Computed values

- zincblende gallium antimonide (#216), interstitial Pt atom, growth conditions chosen to minimise the dopant's formation energy, Pt chemical potential -1.32 eV referenced to the element: r2SCAN+rVV10 with HSE06 band edges (remark: an unsure finite-size correction; a lower state may be missing; the defect may not keep this charge in a larger cell; not checked against measurements) formation energy with Fermi level at valence band top (charge +2) 2.66 eV, formation energy with Fermi level at valence band top (charge +1) 2.50 eV
- 3R-MoS2 (R3m), K on Mo's site, in the growth that favours it most, with chemical potentials relative to the elements of -2.29 eV for K and -2.79 eV for Mo: r2SCAN+rVV10 with HSE06 band edges (remark: an unsure finite-size correction; not checked against measurements) formation energy with Fermi level at valence band top (charge -3) 9.51 eV, formation energy with Fermi level at valence band top (charge -4) 11.26 eV